DFT results

tetragonal Cl1 Cu1 La1 O7 Sb2 [P4/mmm], at p = 12 GPa by PBEsol+SOC (remark: doubtful: the average over energy may be far from the value at the Fermi level itself, and can even change the other way) => DOS near EF (about ±0.4 eV) 0.295 states/eV per atom
orthorhombic Ga1 Pd6 Zr1 [Amm2], under biaxial strain of +0.5% in the (001) plane by DFT (PBEsol) => DOS near EF (about ±0.4 eV) 0.494 states/eV per atom, strain energy 0.727 meV per atom, average in-plane stress (tensile positive) 1.512 GPa
trigonal Nb1 Se6 Ta1 Te2 W2 [P3m1] by rVV10 => DOS near EF (about ±0.4 eV) 0.570 states/eV per atom
orthorhombic Ir13 Mn3 [Amm2] by DFT (PBEsol) (remark: not the ground state) => DOS near EF (about ±0.4 eV) 0.972 states/eV per atom, spin polarization near the Fermi level 8.53 %, G_VRH 211.2 GPa, VRH Young's modulus 516.8 GPa, largest single-site spin moment (m_max) 2.432 Bohr magnetons, Poisson's ratio (Hill) 0.223
monoclinic Au3 Co1 In2 [Cm] by DFT (PBEsol) => DOS near EF (about ±0.4 eV) 0.540 states/eV per atom, spin polarization near the Fermi level -27.07 %, largest single-site spin moment (m_max) 1.422 Bohr magnetons
orthorhombic Al1 Bi2 In1 N4 Sc8 [Imm2], under biaxial strain of +2% in the (001) plane by r2SCAN meta-GGA => DOS near EF (about ±0.4 eV) 0.470 states/eV per atom, strain energy 8.418 meV per atom, average in-plane stress (tensile positive) 3.893 GPa
monoclinic Ge5 Sn1 [P2_1/m] by v2-sregTM => DOS near EF (about ±0.4 eV) 0.053 states/eV per atom
monoclinic Pt1 S8 Sn2 W1 [P2/m] by SCAN+rVV10 => DOS near EF (about ±0.4 eV) 0.223 states/eV per atom